First-principles data

Calculations on SrGaO(BO3) (Ccc2) with HSE yield a lattice thermal conductivity along the a axis at 300 K from the Boltzmann transport equation with HSE06 of 1.53 W m-1 K-1, a HSE06 phonon thermal conductivity in the b direction at 300 K from Boltzmann transport theory of 1.16 W m-1 K-1, a HSE06 lattice thermal conductivity κ$_{lat}$ in the c direction at 300 K from the phonon Boltzmann equation of 2.28 W m-1 K-1, a phonon mean free path at 50% cumulative lattice thermal conductivity at 300 K (BTE, HSE06) of 10.1 nm, an average lattice thermal conductivity without isotope scattering at 300 K from the Boltzmann transport equation using HSE06 of 1.67 W m-1 K-1 and a relative contribution of four-phonon processes to the scattering of heat-carrying modes at 300 K, from the Boltzmann transport equation with HSE06 of 26.2 %.